DFT results

formula	symmetry	case	method	remark	result
CoNi2	C2/c	(100) facet, 8.0 Å thick film	HSE06	-	E_vac − E_F 4.32 eV
Cr3N2	R-3c	(0001) facet, 9.4 Å thick film	OFR2	-	DOS within ~0.2 eV of E_F 0.876 states/eV per atom
CaMg2Zn9	C2/m	-	PBEsol	doubtful: it relaxed to a cell whose proportions differ from the given one's by over 8%	volume 16.2 Å³/atom
MgZrRh	Pnma	(001) surface, 12.2 Å film	PBEsol	-	DOS within ~0.2 eV of E_F 0.713 states/eV per atom